Computed values

Task: estimate the r2SCAN meta-GGA result for K3Nb3O6(BO3)2 (space group P31m) (remark: signs depend on the cell's orientation).
Answer: piezoelectric strain coefficient d11 -1.7 pC/N, piezoelectric strain coefficient d15 -9.4 pC/N, piezoelectric strain coefficient d31 6.7 pC/N and piezoelectric strain coefficient d33 -36.7 pC/N

Task: estimate the r2SCAN meta-GGA result for InMg2PN4 (space group Pmn21, orthorhombic) (remark: signs depend on the cell's orientation).
Answer: piezoelectric strain coefficient d15 5.4 pC/N, piezoelectric strain coefficient d24 5.5 pC/N, piezoelectric strain coefficient d31 2.8 pC/N, piezoelectric strain coefficient d32 3.3 pC/N and piezoelectric strain coefficient d33 -6.1 pC/N